Simulation summary

When a 4-layer stack of BN in Ab Ca Ab Ba stacking (sites lettered from the bottom, anions in capitals) is calculated with rev-vdW-DF2 (remark: not checked against measurements), the fixed lattice constant (a = a$_{monolayer}$) is 2.509 Å, the interlayer adhesion energy per interface is 21.09 meV/Å², the electrostatic potential step Δφ across the slab (vacuum above minus below) is 4.7 mV and the 2D electric polarization along the upward surface normal is 0.042 pC/m.
We ran optB86b-vdW on the AbA BaB AcA CaC stacking configuration of 4-layer WSe$_{2}$ (bottom-up stacking notation, uppercase anions) (remark: not checked against measurements) and found that its fixed lattice constant (a = a$_{monolayer}$) is 3.297 Å, its interlayer adhesion energy per interface is 25.20 meV/Å², its electrostatic potential step Δφ across the slab (vacuum above minus below) is -50.6 mV and its 2D electric polarization along the upward surface normal is -0.448 pC/m.